formula; symmetry; system; method; total spin moment per cell [μ_B]; largest local magnetic moment (spin contribution) [μ_B]
RbBr4; P1; Ba incorporated on the Rb sublattice (9-fold site), 1 in 6; PBEsol; 1; 0.221